Calculated properties

[MACE-MPA-0 (machine-learned potential)] AuSr2As (No. 160): lowest optical phonon at the zone centre (negative if imaginary) = 47.35 cm⁻¹
[GFN1-xTB (tight binding)] B5N4P (I-4m2): lowest optical phonon at the zone centre (negative if imaginary) = 260.2 cm⁻¹
[r2SCAN] V2SiO5 (No. 141), uniaxial strain ε = -4.5% along [001]: lowest optical phonon at the zone centre (negative if imaginary) = 30.51 cm⁻¹
[PBEsol] ZrS2 (No. 227): lowest optical phonon at the zone centre (negative if imaginary) = 59.14 cm⁻¹, mean lattice thermal conductivity at 300 K = 4.894 W/(m K), mean lattice thermal conductivity at 300 K with a single isotope of each element = 4.947 W/(m K); vs expt.: ZrS2 (P-3m1): thermal conductivity 2.22 W/(m K)